We ran DFT (r2SCAN) on Cd2BaK2Te4 (No. 12) and found that its calculated smallest direct gap is 1.792 eV.

When GaIn2AsSb2(100) (No. 119) (4.4 Å thick film) is calculated with HISS+SOC, the calculated smallest direct gap is 1.572 eV.

We ran PBEsol+D3(BJ) on BeCs4P2(11-20) (No. 166) (14.9 Å thick film) and found that its calculated smallest direct gap is 0.625 eV.

We ran HISS+SOC on ordered Hg0.75Zn0.25S(010) (No. 8) (8.1 Å thick film) and found that its calculated smallest direct gap is 2.252 eV.